DFT results

With GGA-PBEsol, we obtain for Ni3Ag5Au4In4 (P-43m) (remark: doubtful: the cell and its end members may not have kept one structure) an energy relative to the composition-weighted average of Ni2AuIn and Ag2AuIn in their Fm-3m forms of 48.77 meV atom⁻¹.
Calculations on the (001) Ge1 Ni1 Ta1 surface (Pnma, #62) (10.7 Å slab) with HSEsol yield a theoretical energy band gap of 0.0 eV.
Calculations on a neutral missing Al atom (V_Al) (site 3 of 4) in Al4 As3 Ga2 Sb3 (Pm, #6) (24-atom cell, chemical potentials of the pure elements) with GGA-PBEsol (remark: doubtful) yield an E_f of 1.8 eV.
With PET-OMAD-S (machine-learned potential), we obtain for a neutral Ir vacancy in Mg2IrSi2 (P4/mbm) (40-atom cell, from the pure elements) an E_f of 3.6 eV.
Calculations on a (010) film of Mo2 V1 (slab thickness ca. 11 Å, Miller indices {110} in the underlying cubic lattice, Cr substitution at the outermost V positions) with GGA-PBEsol yield a near-Fermi-level density of states (DOS, window half-width ≈ 0.2 eV) of 0.829 states/eV per atom.
With r2SCAN+D3(BJ), we obtain for a neutral missing As atom (V_As) (3-fold site) in As3 Se2 (R-3m, #166) (supercell of 35 atoms, under arsenic-rich conditions) an E_f of 0.7 eV.
Calculations on Ga2Te5 (I4/m) with mTASK yield a hole eff. mass (directional harmonic avg.) of 0.443 m_e.
With PET-OMat-S (machine-learned potential), we obtain for Ag1 In1 Ti1 (C2/m, #12) a lowest optical-branch frequency at the BZ center (negative for an imaginary mode) of 64.76 cm⁻¹.
With GGA-PBEsol, we obtain for As replacing Si (As_Si) in Mg3 Pt1 Si2 Y3 (P31m, #157) (1 in every 12 substituted) a near-Fermi-level density of states (DOS, window half-width ≈ 0.4 eV) of 0.386 states/eV per atom.
Calculations on the (010) Nb2 Se4 V1 surface (C2/m, #12) (6.9 Å slab) with HSE (remark: not the ground state) yield a VBM depth below vacuum of 4.9 eV.
With HSE, we obtain for the (11-20) surface of KYO2 (P63/mmc) (6.9 Å film) a theoretical energy band gap of 3.2 eV.
Calculations on As2 Ca2 P1 Sr1 (Amm2, #38) with GGA-PBEsol yield a theoretical energy band gap of 0.0 eV.